SiO₂(101) (α-cristobalite, 4.9 single silanols/nm²), band of the free O-H stretch of weakly hydrogen-bonded OH2 bonded to Y (one mode per cell) at the reacting site after the step Y-O-H* + HfCl4 → Y-O-HfCl3* + HCl (earlier: YCp3 binds at O-H and loses Cp as CpH, then H2O replaces the grafted group's Cp with OH, releasing CpH (twice)), computational cell 1.6 nm² in area by DFT-PBEsol (remark: not checked against measurements; another conformer than in r2SCAN+rVV10; one OH had gained or lost an atom beforehand, which the equation doesn't show; the product may have lower forms; rough, from few k-points) => infrared intensity per cell, sum of the two in-plane polarizations 100 km/mol
α-Al₂O₃, Cl(O)-Ga(Al) associate, charge 0, spin 1/2, about C1 symmetry, nucleus: Cl with 3 Al at 2.13 to 2.23 Å and 1 Ga at 2.43 Å, part of the defect, 2.43 Å from the atom with the most spin by DFT-HSE06 (remark: this charge is never the stable one) => spin density integrated over the atom's Voronoi cell 0.046 electrons, N_s↑ − N_s↓ in the atom's PAW sphere 0.004 electrons, spin-up minus spin-down p occupation in the atom's PAW sphere 0.016 electrons, atomic d spin population ρ_d (PAW sphere) 0.013 electrons
hexagonal La₂O₃, Oᵢ defect, net spin moment: 0 μB for charge +2, 1 μB for charge +1, metastable defect configuration for charge +1 by DFT-HSE06 (remark: one charge is never the lowest (negative U); the host also self-traps holes; such barriers missed their lab check, and real ones can be far lower) => hole capture barrier E_b (classical, CCD, initial charge state q = +1) 0.40 eV
Ga-Zn-O in the amorphous phase (Ga:Zn at. ratio 1:5), Zn atom (bonded to 4 O; 2.39 Å from the defect) at interstitial H (charge +1; as a hydroxyl; nearest metals Zn at 2.4 Å, Zn at 2.5 Å, Zn at 2.6 Å, Zn at 2.6 Å and Ga at 2.8 Å) by DFT-r2SCAN (remark: not checked against measurements; a learned potential made the glass; without the cell's charged background, about 0.2 eV higher per unit of positive charge; with the core hole its sign may differ) => initial-state chemical shift of the Zn 1s binding energy from its mean in the defect-free film -0.02 eV, Zn 1s binding energy shift in the initial-state approximation, relative to the same atom without the defect 0.16 eV
wurtzite GaN [P6₃mc, #186], Mn(Ga)-Sn(Ga) associate, ground-state structure at each charge state q by DFT-HSE06 (remark: not checked against measurements) => lowest principal elastic dipole moment at charge 0 (positive sign: defect expands the lattice) 12.5 eV, middle principal value of the elastic dipole tensor P_ij at q = 0 (positive = expands the crystal) 12.8 eV, highest principal component of the elastic dipole tensor, P_max (charge state 0, positive for expansion of the host) 13.5 eV
Zr(NEtMe)4 adsorbed on hydroxylated β-Ga2O3(010), with 5.8 terminal OH and 5.8 bridging OH per nm², coverage 0.49 per nm², intact by r²SCAN+rVV10 (remark: at best metastable, as a reacted form is lower in r2SCAN+rVV10) => E_def,surf 0.14 eV, E_def(adsorbate) 0.57 eV, E_int between the deformed adsorbate and surface -2.36 eV, dispersion component of the adsorption energy from the nonlocal correlation functional -0.98 eV
reaction [Ag(C₃H₄N₂)(H₂O)₂]⁺ + C₃H₄N₂ ⇌ [Ag(C₃H₄N₂)₂]⁺ + 2 H₂O in water, ligand, in any protonation state: imidazole by r²SCAN-D4/SMD//B3LYP-D4 with 12 explicit outer waters (remark: the same calculation in ωB97M-V/SMD missed its lab check; the method's mean absolute error on like measurements is 2.9 log units) => log10 K_assoc at T = 25 °C 6.1
the transition state of the gas-phase ligand exchange Nb((CH3)3CN)(N(CH3)2)3 + SiH2I2 → Nb((CH3)3CN)(N(CH3)2)2I + SiH2IN(CH3)2, singlet path, step 2 of 2 by ωB97X-D3(BJ) => Nb-N internuclear distance for the bond broken in going from reactants to products 2.30 angstrom, Mayer bond order of the reaction's scissile Nb–N bond 0.38, Si-I internuclear distance for the bond broken in going from reactants to products 2.66 angstrom, Mayer bond order of the reaction's scissile Si–I bond 0.67, d(Nb–I) for the bond formed by the reaction 2.87 angstrom, Mayer bond order for the niobium–iodine bond established in the course of the reaction 0.62
hydroxylated (1̄11) face of monoclinic-phase HfO₂ bearing 2.3 terminal and 2.3 bridging OH groups per square nanometer, surface Hf atom (bonded to 6 O, and to F of the adsorbate; 1.8 Å below the adsorbate-free surface's top heavy atom) beside intact adsorbed CH3F, surface coverage 0.76 nm⁻² by PBEsol ΔSCF on r²SCAN+rVV10 geometries (remark: its lab check passed, but had no case like this; less sure for a transition metal in a compound) => XPS chemical shift of Hf 4f7/2 from the substrate component 0.26 eV
zinc blende GaP, Gaᵢ defect, net spin moment: 1 μB for charge 0, 0 μB for charge -1 by HISS (remark: one charge is never the lowest (negative U); such values missed their lab check) => relaxation energy in charge state 0, from the equilibrium geometry of charge state -1 0.26 eV, dimensionless Huang–Rhys coupling constant S for the defect relaxing in charge state 0 from its charge -1 geometry 18, effective vibrational energy ħΩ of the charge 0 state along the 0/-1 configuration coordinate 13 meV, relaxation energy in charge state -1, from the equilibrium geometry of charge state 0 0.35 eV, dimensionless Huang–Rhys coupling constant S for the defect relaxing in charge state -1 from its charge 0 geometry 20, effective vibrational energy ħΩ of the charge -1 state along the 0/-1 configuration coordinate 17 meV
bare Al(111), reaction Me* → CH2* + H* (ligand's decomposition on a metal; following CH4 → Me* + H), 1.10 nm² cell by r²SCAN+rVV10 (remark: not checked against measurements) => reaction energy (negative = exothermic) 0.87 eV
amorphous In-Ga-Zn oxide (In:Ga:Zn = 3:1:1), Ga atom (bonded to 4 O; 3.86 Å from the defect) at an O vacancy (charge +2; the missing O was bonded to 2 In and 1 Ga; nearest metals Ga at 2.1 Å, In at 2.2 Å, In at 2.3 Å, In at 3.2 Å and Zn at 3.3 Å) by DFT-r2SCAN (remark: such values missed their lab check; a learned potential made the glass; includes a lasting rearrangement of the glass) => ⁷¹Ga NMR quadrupolar coupling parameter C_Q -18.2 MHz, η (EFG) 0.29
one adsorbed Ir atom at a B-type step (triangular microfacet) of Ir(111) with an alternating Ir–Zn step edge by transition-state theory on RPBE with r²SCAN+rVV10's prefactor (remark: the same calculation in r2SCAN+rVV10 missed its lab check on barriers; the adatom is metastable, as it's lower once it enters or rearranges the surface; the added element's arrangement is assumed; the prefactor is assumed, and may be tenfold off) => k_ex,down per path (T = 25 °C) 22000 s⁻¹, k_ex,down per path (T = 100 °C) 910000 s⁻¹, k_ex,down per path (T = 250 °C) 6.2e+07 s⁻¹, k_ex,down per path (T = 400 °C) 6.5e+08 s⁻¹
ordered Hf₀.₅Zr₀.₅O₂ [Pc, #7], La(Zr)-Si(Hf) associate, polar orthorhombic phase, Hf and Zr in alternate (001) planes, charge -1, atom: O with 1 Si at 1.65 Å, 1 Zr at 2.19 Å and 1 La at 2.40 Å, 1.7 Å from the defect by HSE06 ΔSCF on r²SCAN geometries (remark: such values missed their lab check) => O 1s core-level shift relative to the same site in the perfect crystal 0.39 eV, O 1s core-level binding energy shift relative to the average over O sites in the perfect crystal 0.15 eV
amorphous InGaZnO4 of low density (5.24 g/cm³), Zn atom (neighbours O at 1.93, 1.94 and 1.98 Å; H at 1.71 Å; nearest metal Zn at 2.87 Å; 1.71 Å from the defect) at an O vacancy holding one H (charge 0; as H on metal; the missing O was bonded to 2 Ga and 1 Zn; nearest metals Zn at 1.6 Å, Ga at 1.9 Å, Ga at 2.7 Å, Zn at 2.8 Å and Zn at 3.6 Å) by LAK on r²SCAN geometries (remark: a learned potential made the glass; this form is never the stable one in HSE06) => N_s↑ − N_s↓ in the atom's PAW sphere 0.006 electrons, on-site p spin magnetisation within the PAW radius 0.009 electrons, spin-up minus spin-down d occupation in the atom's PAW sphere 0.004 electrons
NH₂ adsorbed on (211)-oriented rhodium after prior adsorption of 1.7 C₅H₅ groups per nm², slab area 1.78 × 10⁻¹⁴ cm² per cell by rev-vdW-DF2 (remark: the search may have missed a lower arrangement of the layer) => Bader net charge Q_ads -0.27 e, work-function difference between the surface with and without the adsorbate -0.18 eV, ω_max of the adsorbate (harmonic) 3446 cm^-1
CoSi2 [Fm-3m], Ar migration by the interstitial mechanism, at rest Ar takes a site of Co and pushes that atom out, under 1 bar of Ar, as if the solution stayed dilute and no compound formed by r²SCAN+rVV10 + harmonic transition-state theory on rescaled r²SCAN geometries and vibrations (remark: not checked against measurements; the small cell strains the saddle, raising its energy; one saddle of the network is mostly a move of host atoms, with an assumed prefactor; an unconverged hop may be higher; a lower path may have been missed) => log10 P (permeability in atoms/m/s, T = 100 °C) -126.4, log10 P (permeability in atoms/m/s, T = 400 °C) -62.9, log10 P (permeability in atoms/m/s, T = 800 °C) -33.4
the aqueous cleavage of the Si-N bond of Si(OH)3-NH2 (a cluster model of silicon nitride) by HF, 6 further explicit waters, etchant at 1 mol/L, associative path by LC-ωPBE-D3(BJ)/SMD//B3LYP-D4 (remark: this method missed its lab check; the change with temperature is unreliable; ωB97M-V's Si-N barriers are far below those from measured etch rates) => log10 of the Eyring rate constant per bond (s⁻¹) at 80 °C and 1 M etchant 7.6
SnF₄ (001), ligand transfer F* + AlCl2(CH3) → Cl* + AlFCl(CH3), which hands Cl to a top Sn atom (originally bonded to 6 F), periodic surface cell, 1.65 nm² in area by HSE06-D3(BJ)//r²SCAN+rVV10 (remark: not checked against measurements) => adsorption energy before reaction (negative if bound) -1.15 eV, ΔE_rxn (separated reactants → separated products) -0.60 eV, energy change from the separated reactants to the products as adsorbed, desorption not included -1.60 eV, desorption energy of the gaseous reaction product 1.00 eV
amorphous In-Ga-Zn oxide (In:Ga:Zn = 3:2:1), O atom (bonded to 2 In and 1 Ga; 2.94 Å from the defect) at an O vacancy with one H 3.5 Å away (charge -1; as H on metal; the missing O was bonded to 1 Ga and 3 Zn; the metals nearest to the vacant site are Zn at 1.5 Å, Ga at 1.7 Å, Zn at 2.0 Å, In at 3.3 Å and Ga at 3.5 Å) by LAK on r²SCAN geometries (remark: such values missed their lab check; a learned potential made the glass; metals trap two of the electrons, and in HSE06 such forms are almost never as stable as charge +1) => ¹⁷O NMR quadrupolar coupling parameter C_Q 5.24 MHz
wet-etch step in which aqueous HF₂⁻ breaks the Zr-O bond of the ZrO₂ cluster model Zr(OH)₂F-OZr(OH)₃, 3 additional explicit water molecules, 1 M etchant, alternative to the lowest pathway found, incoming group binds to the metal first by ωB97M-V/C-PCM//B3LYP-D4 (remark: this method missed its lab check; the metal has fewer neighbors than in many solids, so may react far more easily than its film; the metal may hold too few waters; ωB97M-V's barriers on metals are below measured ones; forms with a further bridge, which can be much lower, were left out) => overall free-energy barrier ΔG‡ (25 °C, largest climb from the reactants or any earlier minimum) 70.4 kJ mol⁻¹
gaseous Y(vinyl)3⁻, doublet, anion of: trivinylyttrium by ωB97X-D3(BJ) => zero-point energy 3.250 eV
gas-phase abstraction Ni(dmap)2 + CH₃ → Ni(CH₃N(CH₃)CH₂C(CH₃)O)(dmap) + CH₄, dmap: 1-dimethylamino-2-propoxide by PW6B95-D3(BJ)//ωB97X-D3(BJ) (remark: the same calculation in ωB97M-V missed its lab check on activation energies) => ΔH‡(298 K) relative to separated reactants on the doublet surface 9.1 kJ mol⁻¹
Mo(acac)3* -> Mo(CH₃C(O)CC(CH₃)O)(acac)2* + H* on Mo(110), Zn precoverage 14.3 per nm², 1.75 nm² cell, acac: acetylacetonate by harmonic transition-state theory on rev-vdW-DF2 (remark: this method missed its lab check on clean surfaces' barriers; may be too fast, as any rise to the separated fragments isn't counted) => log10 of the forward rate constant in s⁻¹ at 200 °C -5.0, log10 of the forward rate constant in s⁻¹ at 300 °C -2.1, log10 of the forward rate constant in s⁻¹ at 400 °C -0.1, log10 of the reactive uptake coefficient per gas-surface collision at T = 300 °C -16.5